{"compound": "rhombohedral NaTi2VN4", "space_group": "R-3m", "method": "PBEsol", "bulk elastic modulus [GPa]": 193}
{"compound": "triclinic dibromine trioxide", "space_group": "P-1", "method": "r2SCAN+rVV10", "magnetic moment per atom [μ_B/atom]": 0.00}
{"compound": "trigonal PbSiH3", "space_group": "P-3m1", "method": "r2SCAN+rVV10", "E_form [eV/atom]": 0.14}
{"compound": "cubic Sc2NiPt", "space_group": "Fm-3m", "method": "r2SCAN", "volume [Å^3/atom]": 16.7}
{"compound": "Ba5Bi2O2", "space_group": "P4/mmm", "method": "G0W0 from HSE06 with spin-orbit coupling", "E_inv (G0W0, negative for inverted bands) [eV]": 0.65, "energy margin of the class assignment at the G0W0 level [eV]": 0.65, "lasting inversion energy from one-shot GW [eV]": 0.65}
{"compound": "monoclinic Mg2VO3", "space_group": "Cm", "method": "r2SCAN+U", "E_form [eV/atom]": -2.74}
{"compound": "tetragonal HfNbSi2", "space_group": "P4/mbm", "method": "r2SCAN", "magnetic moment per atom [μ_B/atom]": 0.00}
{"compound": "tetragonal Mn4Rh2IrPt", "space_group": "I4/mmm", "method": "r2SCAN", "volume [Å^3/atom]": 13.9}